RPBE gives Ge dangling bond back-bonded to two Ge and one O near the GeO2/Ge(001) interface (0.9 Å into the Ge from interface 1, total charge 0, reaction: among the atoms of Ge-Cl + H2O, a step that breaks Ge-Cl and O-H and forms Ge-O, Ge-Cl, Ge-O and O-H) (remark: one path at one site in one model; a more direct path may be much lower; may include a change elsewhere in the stack; more than one step, with one saddle converged; not checked against measurements) an E_a (forward) of 0.68 eV and a reverse barrier of 0.87 eV.
RPBE predicts that a Si dangling bond (backed by three Si, a centre of the Pb family) near the interface of Si(001)/SiO2 system (0.9 Å into the Si from interface 1, total charge 0, reaction: Si-H + H′2 → Si-H′ + HH′) (remark: one path at one site in one model; the same calculation in HSE06 missed its lab check) has an E_a (forward) of 2.55 eV, a reverse barrier of 2.37 eV and an energy change of the reaction (products minus reactants) of 0.18 eV.
HSE06 hybrid DFT predicts that a dangling bond on a Si atom bound to one other Si and two O atoms in the vicinity of the SiO2 interface on (110) Si0.75Ge0.25 pseudomorphic to Si (1.4 Å into the amorphous SiO2 from interface 1, total charge 0, reaction: Si-F + H2O → Si-OH + HF) (remark: one path at one site in one model; an end point may not be fully relaxed; the path dips below its start; the reactants have a lower arrangement; not checked against measurements) has an E_a (forward) of 0.49 eV and an energy change of the reaction (products minus reactants) of -0.48 eV.
r²SCAN+rVV10 predicts that an O vacancy close to the interface of polar 4H-SiC surfaces with nitrided SiO2 (2.3 Å into the amorphous SiO2 from interface 1, the Si face, (0001), of 4H-SiC against nitrided SiO2, total charge 0, reaction: among the atoms of Si-Si + HF, a step that breaks Si-Si and F-H and forms Si-H, Si-H and Si-F) (remark: one path at one site in one model; a more direct path may be much lower; not checked against measurements) has an E_a (forward) of 1.59 eV and a reverse barrier of 1.41 eV.
r²SCAN+rVV10 gives a Ge dangling bond bonded to two Si atoms and one Ge atom near the interface between SiO2 and fully relaxed Si0.5Ge0.5(001) (0.5 Å into the Si0.5Ge0.5 from interface 2, total charge 0, reaction: Ge-H + H′2 → Ge-H′ + HH′) (remark: one path at one site in one model; the same calculation in HSE06 missed its lab check) an E_a (forward) of 2.14 eV, a reverse barrier of 2.14 eV and an energy change of the reaction (products minus reactants) of 0.00 eV.
HSE06 hybrid DFT gives V_O near the SiO2/GaN interface on the polar faces of GaN (1.1 Å into the amorphous SiO2 from interface 2, the N face, (000-1), of GaN against SiO2, total charge +1, reaction: Si-H-Si → Si-Si + H on a nearby anion) (remark: one path at one site in one model; not checked against measurements) an E_a (forward) of 1.90 eV, a reverse barrier of 2.20 eV and an energy change of the reaction (products minus reactants) of -0.30 eV.
HISS predicts that a single oxygen vacancy near the interface between (100)-oriented orthorhombic HfO2 and the amorphous SiO2 beneath it (5.0 Å into the amorphous SiO2 from interface 1, total charge 0, reaction: Si-Si + H2O → Si-OH + H-Si) (remark: one path at one site in one model; may include a change elsewhere in the stack; the start differs between HSE06 and r2SCAN; not checked against measurements) has an E_a (forward) of 1.57 eV.
r2SCAN meta-GGA predicts that a Ga dangling bond (backed by three As) near the interface of Al2O3 on In0.5Ga0.5As(110) (0.8 Å into the In0.5Ga0.5As from interface 2, the lower (110) face of In0.5Ga0.5As against Al2O3, total charge 0, reaction: Ga-H → H in one of that atom's back bonds) (remark: one path at one site in one model; the bonds that change differ from those named; not checked against measurements) has an E_a (forward) of 1.43 eV, a reverse barrier of 0.37 eV and an energy change of the reaction (products minus reactants) of 1.06 eV.